First-principles data

formula  symmetry  case  theory  remark  result
MoWO6  P4/n  -  r2SCAN  without LO-TO splitting  highest Γ-point phonon frequency 1053 1/cm
KTlInBr$_{3}$  Imm2, #44  -  r2SCAN  -  ρ$_{calc}$ 4.514 g/cm^3; average nearest-neighbor distance 3.299 angstrom; average distance between Tl and its 6 nearest neighbours 3.342 angstrom; average distance between In and its 6 nearest neighbours 3.329 angstrom
K$_{2}$C$_{4}$N$_{4}$IBr  C2/m, #12  -  r2SCAN  -  Debye temperature (elastic) 153.2 K
A15 Nb3Sn  Pm-3n  -  PET-OMat-S (machine-learned potential)  -  lowest zone-center optical phonon frequency (negative if imaginary) 79.98 1/cm
Pt$_{2}$CdGa  P4/mmm, #123  -  LAK  -  ΔE$_{f}$ -0.54 eV/atom
GaAlB$_{2}$N$_{4}$  R3m, #160  (0001) in-plane biaxial strain of +1%, no out-of-plane cell relaxation  r2SCAN  -  average nearest-neighbor distance 1.669 angstrom; shortest Ga–neighbor distance in the first coordination shell 1.870 angstrom; maximum first-shell bond length around gallium 1.938 angstrom
Sc4GaN5  I4/m  -  r2SCAN+rVV10  -  ΔE$_{f}$ -1.82 eV/atom
AgIrS$_{2}$  R-3m, #166  -  r2SCAN  -  ΔE$_{f}$ -0.40 eV/atom
Zn$_{2}$HgSe$_{2}$Te  Cm, #8  shear strain of +1.5% between the [100] and [010] directions  Stillinger-Weber (force field)  without LO-TO splitting  highest Γ-point phonon frequency 320 1/cm
La$_{4}$SnSe$_{3}$  I4/mmm, #139  under uniaxial strain of +0.8% in the [100] direction  r2SCAN  without LO-TO splitting  highest Γ-point phonon frequency 172 1/cm
LuBi$_{3}$O$_{4}$Br$_{4}$  I4mm, #107  -  SevenNet-l3i5+D3(BJ) (machine-learned potential)  -  atomic volume 20.4 Å3/atom
In$_{4}$PAs$_{2}$Sb  I-4, #82  -  r2SCAN  -  ΔE$_{f}$ -0.33 eV/atom